{"compound": "AlN", "space_group": "P63mc", "system": "ordered alloy with P on 1 of 8 N sites, wurtzite structure, neutral Al8N7P cell of symmetry P3m1, in shear on (10-10) along [-12-10], other stresses relaxed", "method": "RPBE", "remark": "not checked against measurements; earlier instabilities weren't tested", "ideal shear strength τ_max (first peak of true stress vs. strain) [GPa]": 12.4, "shear strain (engineering) at peak stress [%]": 17.5, "Δτ_ideal/τ_ideal(pure host) [%]": -31.1}